compound & symmetry & method & result \\
\hline
cubic Li$_{4}$H$_{3}$Cl & Pm$\bar{3}$m & DFT-PBEsol & compression modulus 35 GPa \\
trigonal Nb$_{4}$Al$_{2}$CN & P$\bar{3}$m1 & PET-MAD-S 1.6 (machine-learned potential) & V/N 14.3 Å³/atom \\